{"compound": "B6 Ba2 O12 Zn1", "space_group": "No. 2", "method": "r²SCAN", "electrons per atom (filled shells, Ba 5p)": 5.9, "band centre from the valence band top (filled shells, Ba 5p) [eV]": -10.16, "electrons per atom (filled shells, Zn 3d)": 9.9, "band centre from the valence band top (filled shells, Zn 3d) [eV]": -4.57, "electrons per atom (filled shells, B 2p)": 1.1, "band centre from the valence band top (filled shells, B 2p) [eV]": -5.22}